Calculated properties

crystal, case, theory, remark, isotropic component of the ¹⁷⁷Hf hyperfine tensor [MHz], ¹⁷⁷Hf anisotropic hyperfine parameter b (A∥ = a + 2b) [MHz]
m-hafnia, "defect pair of substitutional Y on the Hf site and substitutional N on the O site, charge +3, spin 1/2, on the O site with 3 Hf at a mean 2.08 Å, about C1 symmetry, nucleus: Hf with 7 O at 2.03 to 2.49 Å, 3.41 Å from the atom with the most spin", PBEsol on HSE06 geometries, the isotropic part lacks core polarization, 10.1, 1.43